First-principles data

## Na2ZnSiTe4 (C2)
r2SCAN+rVV10 results
mass per unit volume: 4.40 g/cm^3
cohesive energy: 2.94 eV/atom

## SrCuZn (No. 62)
r2SCAN results
mass per unit volume: 5.42 g/cm^3
energy relative to the most stable decomposition products: 53 meV/atom
cohesive energy: 2.51 eV/atom
density of states at the Fermi level: 0.50 per eV per atom

## antiperovskite Sc3InC (No. 221)
r2SCAN results
mass per unit volume: 4.64 g/cm^3
energy relative to the most stable decomposition products: -177 meV/atom
cohesive energy: 5.23 eV/atom
density of states at the Fermi level: 0.07 per eV per atom

## LaTcAsO (P4/nmm)
r2SCAN results
mass per unit volume: 7.35 g/cm^3
cohesive energy: 5.96 eV/atom
density of states at the Fermi level: 0.293 per eV per atom

## YRuSi (P4/nmm)
r2SCAN results
mass per unit volume: 6.30 g/cm^3
energy relative to the most stable decomposition products: -29 meV/atom
cohesive energy: 5.91 eV/atom
density of states at the Fermi level: 0.58 per eV per atom

## KLi3Au2 (No. 129)
r2SCAN results
mass per unit volume: 4.78 g/cm^3
energy relative to the most stable decomposition products: 61 meV/atom
cohesive energy: 2.43 eV/atom
density of states at the Fermi level: 0.35 per eV per atom

## Hf2RuPd (Fm-3m)
PBE results
mass per unit volume: 13.16 g/cm^3
energy relative to the most stable decomposition products: 69 meV/atom
cohesive energy: 6.47 eV/atom
density of states at the Fermi level: 0.76 per eV per atom

## beta-GaSe (No. 194)
r2SCAN+D4 results
mass per unit volume: 5.00 g/cm^3
energy relative to the most stable decomposition products: -92 meV/atom
lab value: density = 5.03 g/cm³ (hexagonal)

## D022 ZrAl3 (No. 139)
r2SCAN results
mass per unit volume: 4.09 g/cm^3
energy relative to the most stable decomposition products: 33 meV/atom
cohesive energy: 4.61 eV/atom
density of states at the Fermi level: 0.31 per eV per atom
lab value: ZrAl3 (tetragonal, I4/mmm): density = 4.1 g/cm³

## Ba3SrNb2O9 (No. 194)
r2SCAN+rVV10 results
mass per unit volume: 5.60 g/cm^3
energy relative to the most stable decomposition products: 14 meV/atom
cohesive energy: 6.41 eV/atom

## elpasolite K2NaScF6
r2SCAN results
mass per unit volume: 2.88 g/cm^3
energy relative to the most stable decomposition products: -27 meV/atom
cohesive energy: 4.79 eV/atom

## Hg2(OH)Cl (No. 11)
r2SCAN+D4 results
mass per unit volume: 7.64 g/cm^3
energy relative to the most stable decomposition products: 38 meV/atom

## TmIrSn (No. 189)
r2SCAN results
mass per unit volume: 13.00 g/cm^3
energy relative to the most stable decomposition products: -127 meV/atom
density of states at the Fermi level: 0.59 per eV per atom

## Nb2In7C (No. 166)
r2SCAN results
mass per unit volume: 7.64 g/cm^3
cohesive energy: 3.90 eV/atom
density of states at the Fermi level: 0.36 per eV per atom

## KSrTaO4 (No. 107)
r2SCAN results
mass per unit volume: 6.00 g/cm^3
energy relative to the most stable decomposition products: 23 meV/atom
cohesive energy: 6.12 eV/atom

## Tl3CuSn2Se3S3 (No. 173)
r2SCAN results
mass per unit volume: 6.88 g/cm^3
cohesive energy: 3.18 eV/atom